Simulation summary

[PET-MAD (a learned potential)] atomic oxygen on the Mg monolayer supported on Pt/Mo(110) at a strain of +5.8%: O adsorption energy at 1/4 ML = -5.86 eV, O adsorption energy from 1/4 to 1/2 ML = -5.72 eV, O adsorption energy from 1/2 to 1 ML = -4.32 eV, upright O vibration at 1/4 ML = 300 cm⁻¹
[BEEF-vdW (VASP, hop ceiling: 10)] oxygen on W(110), after 2 L of O2 at 450 K: adsorption energy of the last O atoms = -3.92 eV, mean O adsorption energy = -3.96 eV
[DFT (r2SCAN)] C-doped a-Ti0.50(Si,Ge)0.50 contact on Si0.5Ge0.5 (sample 17, dopant on Ge site 1 in the film, coordination 3 Ge + 1 Si): volume added by the dopant = -19.8 Å³, energy left once the dopant is taken out = 0.0022 eV, volume change left once the dopant is taken out, in size = 0.31 Å³
[PET-MAD (a learned potential)] a Σ3(112) grain boundary in Mo with C in hole 1: segregation energy per defect = -1.34 eV, boundary energy = -1.17 J/m², excess volume = 0.456 Å
[the mean of r2SCAN and BEEF-vdW] O on Nb(110) under +2% strain: O adsorption energy at 1/4 ML = -4.94 eV, O adsorption energy from 1/4 to 1/2 ML = -4.66 eV, O adsorption energy from 1/2 to 1 ML = -3.97 eV, change in work function at 1/4 ML = -0.10 eV, upright O vibration at 1/4 ML = 458 cm⁻¹, energy of swapping the top two layers under oxygen = 0.00 eV/atom
[PET-MAD (a learned potential)] O adsorbed on monolayer V on Cu(111) under +3% strain: O adsorption energy at 1/4 ML = -6.40 eV, O adsorption energy from 1/4 to 1/2 ML = -5.73 eV, O adsorption energy from 1/2 to 1 ML = -4.52 eV, upright O vibration at 1/4 ML = 531 cm⁻¹
[r2SCAN (our DFT code, relaxing)] Σ3(112) grain boundary in Cu with S at interstitial site 1, O at interstitial site 2 and substitutional O at the tight site: segregation energy per defect = -0.756 eV, boundary energy = -1.65 J/m², excess volume = 2.06 Å
[HSE06 (CP2K, on a learned potential's structure)] C hopping along NH(for O)-Si⁴⁺-O at a Si(001)/SiO2 interface, model A (around 28: Si-O-Si 148° and 148°): energy change in the hop = 0.862 eV, migration barrier = 2.55 eV